Simulation summary

[r2SCAN+U+rVV10] Mn3H13P7O17 [P1, no. 1]: B0 = 10 GPa
[HSE06] Ge2OS [R-3]: theoretical Eg = 1.02 eV
[r2SCAN] Ti4NbN5 [I4/m, no. 87]: ΔEf = -1.78 eV/atom
[r2SCAN+rVV10] SrGa2P2 [R-3m, no. 166]: ΔEf = -0.79 eV/atom
[r2SCAN] InTa2WSe6 [P-6]: ΔEf = -0.76 eV/atom
[r2SCAN] Au2Zr5N4 [P-3m1, no. 164]: ΔEf = -1.34 eV/atom
[r2SCAN] KScTe2 [R-3m, no. 166], element: Sc: average Sc 2p3/2 screening shift = 0.79 eV
[PBE0] Sr2ZrGeO6 [I4/m, no. 87]: ΔEf = -2.90 eV/atom
[r2SCAN+rVV10] Pt3Ag2Au4 [C2/m, no. 12], (001) surface plane: surface energy σ = 1.36 J m⁻²
[r2SCAN] Mn2SnO6 [P4_2/mnm, no. 136]: calculated density = 5.91 g cm⁻³, E_compound − E_competing phases = 54 meV/atom, cohesion energy = 4.88 eV/atom
[r2SCAN+U+rVV10, without spin-orbit coupling, at 300 K] LiCa2Mg12Ni4AlO20 [Cm, no. 8]: m*_DOS,e = 3.39 m_e, hole DOS mass = 4.29 m_e
[the study of a molecule's splitting in DFT (r2SCAN, on a path from the gas that only a learned potential relaxed)] MoRe2As7 [I4/mmm], (112) surface (remark: on (112)): energy barrier for dissociating gaseous H2 on the surface (r²SCAN) = 0 eV
[r2SCAN+rVV10] cobalt pentlandite (Co9S8): net spin moment = 0.00 μB/atom
[r2SCAN+D3] (COS)(CO2)8 [Cm, no. 8]: volume per atom = 15.3 Å^3/atom
[r2SCAN+rVV10] Ca3Mg2RuO3 [P4/nmm, no. 129]: calculated density = 3.72 g cm⁻³, E_compound − E_competing phases = 195 meV/atom, cohesion energy = 4.86 eV/atom, electronic density of states at the Fermi level N(EF) = 0.26 per eV per atom
[r2SCAN+U] Co2TeO6 [P321, no. 150]: O vacancy formation energy E_vac at the surface = 0.73 eV